Calculations on the reaction CH3CO* → CH3C* + O* on Cu(111) with harmonic transition-state theory on optB88-vdW//rev-vdW-DF2 (remark: the same calculation in rev-vdW-DF2 missed its lab check on barriers) yield a log10 of the forward rate constant in s⁻¹ (200 °C) of -5.8, a log10 of the forward rate constant in s⁻¹ (300 °C) of -2.7, a log10 of the forward rate constant in s⁻¹ (400 °C) of -0.6 and a log10 of the backward rate constant in s⁻¹ (300 °C, per site at unit coverages) of 5.7. Calculations on bcc W(110) slab with one S adsorbate atom per surface supercell (periodic surface cell of 114 Å²) with PBEsol + SOC + Boltzmann transport (remark: the same calculation in r2SCAN missed its lab check) yield a diffuseness 1 - p of electron scattering (share of drift momentum lost, 0 if specular) of 0.220, an added resistivity times thickness per surface of a thick film (averaged over current directions) of 3.47 μΩ cm nm, an added resistivity times thickness per surface of a thick film (current along [001]) of 3.51 μΩ cm nm, an added resistivity times thickness per surface of a thick film (current along [1-10]) of 3.43 μΩ cm nm, a diffuse-scattering cross-section per defect of 17.4 Å² and a rise in resistivity times thickness over the clean surface's, scaled to one defect per nm² of 2.74 μΩ cm nm. Calculations on an H atom (of a hydroxyl; nearest O at 0.980 and 1.80 Å; its O has Zn at 2.01 Å (which has 4 O), Ga at 2.19 Å (5 O), In at 2.21 Å (6 O)) at interstitial H (charge +1; as a hydroxyl; nearest metals Zn at 2.3 Å, In at 2.3 Å, Zn at 2.4 Å, Ga at 2.7 Å and Zn at 3.0 Å) in amorphous oxide with a metal composition of In:Ga:Zn = 2:1:3 with r2SCAN meta-GGA (remark: such values missed their lab check, which had only other elements; a learned potential made the glass) yield a quadrupole coupling C_Q of ²H of 0.252 MHz and a field-gradient asymmetry η of 0.05. With HSE06 ΔSCF on r2SCAN+rVV10 geometries, we obtain for an O atom (bonded to Ru; one of 2 alike) of intact adsorbed RuO4 on Si(111):H with a single H on every topmost Si atom (θ = 0.87 nm⁻²) (remark: not checked against measurements; at best metastable, as a reacted form is lower; a bond of the surface opens; less sure, as electrons probably drifted into a level that the hole pulls down) a core-level O 1s binding-energy shift (relative to O bonded to Ru in gaseous RuO4) of -4.37 eV.